Computed values

adsorbate-free Mo (110) facet, C atom (in C14H20HfO; bonded to 3 C, and to Mo of the surface) of reacted Hf(MeCp)2Me(OMe) (rearranged), coverage 0.65 per nm² / RPBE ΔSCF on r2SCAN+rVV10 geometries (remark: not checked against measurements; other products may be lower) / core-level C 1s binding-energy shift (relative to C bonded to 3 C and Hf in gaseous Hf(MeCp)2Me(OMe), after adding the adsorbate-free surface's work function) -1.49 eV
silanol-terminated SiO₂ (α-cristobalite, (101) face) with 4.9 single ≡Si–OH sites per nm², C atom (in a molecule with no bond to the surface; bonded to 3 H and C) of intact adsorbed Si(nPr)(OMe)3, coverage 0.61 per nm² / HSE06 ΔSCF on r2SCAN+rVV10 geometries (remark: not checked against measurements) / core-level C 1s binding-energy shift (relative to C bonded to 3 H and C in gaseous Si(nPr)(OMe)3) 0.64 eV
clean amorphous Al₂O₃ surface, C atom (bonded to 3 H and Si; one of 3 alike) of intact adsorbed SiMe3(NMe2), coverage 0.90 per nm² / r2SCAN ΔSCF on r2SCAN+rVV10 geometries (remark: not checked against measurements; one small patch, and a learned potential made the glass; at best metastable, as a reacted form is lower) / core-level C 1s binding-energy shift (relative to C bonded to 3 H and Si in gaseous SiMe3(NMe2)) 0.59 eV / initial-state part of the C 1s shift (relative to C bonded to 3 H and Si in gaseous SiMe3(NMe2)) 1.33 eV / final-state (screening) part of the C 1s shift (relative to C bonded to 3 H and Si in gaseous SiMe3(NMe2)) -0.74 eV
model of the nitrided SiO₂–4H-SiC(112̄0) interface, C atom (bonded to 1 H at 1.11 Å and 3 Si at 1.94 to 1.99 Å; bonded to the added H; 6.9 Å into the 4H-SiC from the other interface) at interstitial H (charge +1; 7.3 Å into the 4H-SiC from the interface) in a stack / PBEsol ΔSCF on HSE06 geometries (remark: atoms' shifts narrowly missed their lab check; one small model of the interface) / core-level C 1s binding-energy shift (relative to the mean line inside the 4H-SiC without the defect) 1.46 eV / initial-state part of the C 1s shift (relative to the mean line inside the 4H-SiC without the defect) 1.46 eV / final-state (screening) part of the C 1s shift (relative to the mean line inside the 4H-SiC without the defect) 0.00 eV
Si(100)-(2×1):H,OH with one of each on every dimer and all OH along the same edge of the row, C atom (in COS; bonded to O and S, and to Si of the surface) of reacted COS (inserted into a surface Si-Si bond), coverage 0.85 per nm² / PBEsol ΔSCF on r2SCAN+rVV10 geometries (remark: not checked against measurements; the surface is metastable, as it has a lower form; other products may be lower; less sure, as electrons probably drifted into a level that the hole pulls down) / core-level C 1s binding-energy shift (relative to C bonded to O and S in gaseous COS) -4.68 eV
OH-terminated m-HfO₂(001) (7.6 bridging OH nm⁻²), C atom (in C2H6HfN; bonded to 3 H and N; one of 2 alike) of the adsorbed product of the step O-H* + (O)2Hf(NMe2)2* → (O)3Hf(NMe2)* + HNMe2 (earlier: Hf(NMe2)4 binds at O-H and loses NMe2 as HNMe2, then the grafted group loses NMe2 as HNMe2 to another O-H), coverage 0.95 per nm² / PBEsol ΔSCF on r2SCAN+rVV10 geometries (remark: not checked against measurements; the product may have lower forms) / core-level C 1s binding-energy shift (relative to C bonded to 3 H and N in gaseous Hf(NMe2)4, a mean over 8 such atoms) -0.75 eV
hydroxylated monoclinic ZrO2(-111), with 4.5 bridging OH per nm², C atom (bonded to 3 C and Pt) of intact adsorbed Pt(MeCp)Me3, coverage 0.75 per nm² / PBEsol ΔSCF on r2SCAN+rVV10 geometries (remark: not checked against measurements) / core-level C 1s binding-energy shift (relative to C bonded to 3 C and Pt in gaseous Pt(MeCp)Me3) -0.83 eV
0.25 ML O(hcp)/Ru(0001)-(2×2), C atom (bonded to 3 H and Zn; one of 2 alike) of intact adsorbed ZnMe2, coverage 0.99 per nm² / r2SCAN ΔSCF on r2SCAN+rVV10 geometries (remark: not checked against measurements; at best metastable, as a reacted form is lower) / core-level C 1s binding-energy shift (relative to C bonded to 3 H and Zn in gaseous ZnMe2, after adding the adsorbate-free surface's work function) -1.55 eV / initial-state part of the C 1s shift (relative to C bonded to 3 H and Zn in gaseous ZnMe2, after adding the adsorbate-free surface's work function) 1.01 eV / final-state (screening) part of the C 1s shift (relative to C bonded to 3 H and Zn in gaseous ZnMe2, after adding the adsorbate-free surface's work function) -2.56 eV
bare W(110), C atom (bonded to 3 H and Ga, and to W of the surface; one of 2 alike) of intact adsorbed GaMe3, coverage 0.88 per nm² / PBEsol ΔSCF on r2SCAN+rVV10 geometries (remark: not checked against measurements; at best metastable, as a reacted form is lower) / core-level C 1s binding-energy shift (relative to C bonded to 3 H and Ga in gaseous GaMe3, after adding the adsorbate-free surface's work function) -1.25 eV
NH₂- and NH-covered beta-phase Si₃N₄(0001) (6.0 and 6.0 per nm², respectively), C atom (in C12H29N3Ta; bonded to N and 3 C) of the adsorbed product of the step N-H* + Ta(NtBu)(NEt2)3 → N-Ta(NtBu)(NEt2)2* + HNEt2, coverage 0.67 per nm² / PBEsol ΔSCF on r2SCAN+rVV10 geometries (remark: not checked against measurements; the product may have lower forms) / core-level C 1s binding-energy shift (relative to C bonded to N and 3 C in gaseous Ta(NtBu)(NEt2)3) -0.72 eV
clean TiN(100) slab, C atom (in C9H24HfN3; bonded to 3 H and N; one of 3 alike) of the adsorbed product of the step Hf(NEtMe)4 → Hf(NEtMe)3* + NEtMe*, coverage 0.86 per nm² / PBEsol ΔSCF on r2SCAN+rVV10 geometries (remark: not checked against measurements; the product may have lower forms; the hole is probably overscreened in this small cell) / core-level C 1s binding-energy shift (relative to C bonded to 3 H and N in gaseous Hf(NEtMe)4, a mean over 4 such atoms, after adding the adsorbate-free surface's work function) -1.34 eV
adsorbate-free Ir (111) facet, C atom (bonded to H, 2 C and Co; C-C 1.40 to 1.44 Å, C-Co 2.15 Å; one of 4 alike) of intact adsorbed CoCp2, coverage 0.98 per nm² / PBEsol ΔSCF on r2SCAN+rVV10 geometries (remark: not checked against measurements; partly dissociated, with a bond stretched by over 18%; may be in another magnetic state) / core-level C 1s binding-energy shift (relative to C bonded to 4 H in gaseous CH4, after adding the adsorbate-free surface's work function) -0.99 eV